Computed values

r²SCAN gives La replacing Hf neighboring the O vacancy (LaHf–VO) in monoclinic HfO2 [P21/c] (on the O site with 3 Hf neighbours at a mean 2.08 Å, net spin 0 μB at charge +1 and 1 μB at charge 0) (remark: from an extrapolated curve; such barriers missed their lab check, and real ones can be far lower) a ΔE_b for electron capture, q = +1 (classical, from potential energy curves along the configuration coordinate) of 0.01 eV.